crystal	case	functional	remark	shortest bond from adsorbate O to surface Ta [Å]
benzaldehyde adsorbed on bare θ-TaN(0001), ending in Ta	not dissociated, surface concentration 1.12E14 cm-2	vdW-DF2	the surface is metastable, as it has a lower form	2.01